Task: estimate the rev-vdW-DF2 result for SiHCl3 adsorbed on bare TiN(100) (coverage 0.86 per nm², reacted: split into SiHCl2 (on Ti) and Cl (on Ti), 1 Si-Cl bond opened) (remark: the same calculation in r2SCAN+rVV10 missed its lab check; other products may be lower).
Answer: reactive adsorption energy from the gas (negative if exothermic) -2.17 eV

Task: estimate the rev-vdW-DF2 result for OH on Si-terminated t-MoSi₂(112) (slab area 1.24 × 10⁻¹⁴ cm² per cell) (remark: the surface itself rearranges; at best metastable in rev-vdW-DF2).
Answer: work function (14.5 per nm²) 4.25 eV, mean Bader charge per adsorbate (14.5 per nm²) -0.81 e, work function (19.4 per nm²) 3.88 eV and mean Bader charge per adsorbate (19.4 per nm²) -0.81 e

Q: What does r2SCAN+rVV10 give for BuNH2 adsorbed on β-Si3N4(0001) with 6.0 NH2 and 6.0 NH per nm² (coverage 0.67 per nm², intact)?
A: The net Bader charge on the adsorbate is -0.01 e and the vacuum level shift on adsorption is 0.10 eV.

Q: What does scalar-relativistic CCSD(T) give for a single gas-phase pair of neutral Li and Na atoms (lowest-energy electronic solution found, vs. two non-interacting atoms) (remark: not checked against measurements)?
A: The interaction energy (0.25 Å apart) is 533.1 eV, the interaction energy (0.3 Å apart) is 367.6 eV, the interaction energy (0.35 Å apart) is 269.7 eV, the interaction energy (0.4 Å apart) is 208.2 eV, the interaction energy (0.45 Å apart) is 165.0 eV and the interaction energy (0.5 Å apart) is 130.2 eV.

Task: estimate the r2SCAN ΔSCF result for an O atom (of a hydroxyl; neighbours In at 2.19 Å (which has 5 O), In at 2.24 Å (7 O), In at 2.28 Å (6 O); H at 1.004 Å; 1.0 Å from the defect) at interstitial H (charge -1; as a hydroxyl; nearest metals In at 2.4 Å, In at 2.5 Å, In at 2.6 Å, In at 2.8 Å and In at 3.1 Å) in a-In₂O₃ (remark: a learned potential made the glass; the structure isn't a minimum in HSE06; metals trap two of the electrons, and in HSE06 such forms are almost never as stable as charge +1; includes a lasting rearrangement of the glass; without the cell's charged background, about 0.2 eV higher per unit of positive charge).
Answer: core-level O 1s binding-energy shift (relative to its element's mean in the defect-free film) 1.25 eV

Q: What does transition-state theory on optB88-vdW//r2SCAN+rVV10 give for the reaction Mo(CO)6 → Mo(CO)5* + CO* at a full inhibitor layer of trimethoxy(propyl)silane (bound by Si(nPr)(OMe)3 → SiC5H13O2* + CH2O* + ½ H2; 2.0 per nm²) on clean W(110) (cell footprint 1.48 nm², gas pressure set to 10 Pa) (remark: not checked against measurements; a higher saddle may lie on the way; other bonds change too; the inhibitors move aside, over an unknown barrier; the product can fall back, so it assumes a further step that takes 1 s; with estimated vibrations)?
A: The log10 of the net rate per site in s⁻¹, ignoring competing reactions (150 °C) is -0.8, the log10 of the net rate per site in s⁻¹, ignoring competing reactions (250 °C) is -3.7 and the log10 of the net rate per site in s⁻¹, ignoring competing reactions (350 °C) is -5.6.

Q: What does HSE06 + Boltzmann transport with a constant mean free path give for Ni₄Sc₃Ge₄ (Immm, no. 71) (relaxed using the r2SCAN functional, a the shortest axis and c the longest) (remark: the same calculation in r2SCAN missed its lab check)?
A: The ordinary weak-field Hall coefficient at 295 K (negative if electron-like) (field along a) is -1.87 ×10⁻¹⁰ m³/C, the ordinary weak-field Hall coefficient at 295 K (negative if electron-like) (field along b) is 0.524 ×10⁻¹⁰ m³/C, the ordinary weak-field Hall coefficient at 295 K (negative if electron-like) (field along c) is -0.402 ×10⁻¹⁰ m³/C and the ordinary weak-field Hall coefficient at 295 K (negative if electron-like) (averaged over directions) is -0.584 ×10⁻¹⁰ m³/C.

Q: What does RPBE//r2SCAN+rVV10 give for the reaction Al* + F* + C2H6(g) → Al(C2H5)* + HF(g) at a top Al atom (originally bonded to 2 O and 2 F) on amorphous Al₂O₃ surface with an F coverage of 7.2 nm⁻² (periodic surface cell, 1.11 nm² in area) (remark: not checked against measurements; one patch of a glass that a learned potential made; the surface is metastable, as it has a lower form)?
A: The reaction energy of the ligand's uptake is 2.06 eV.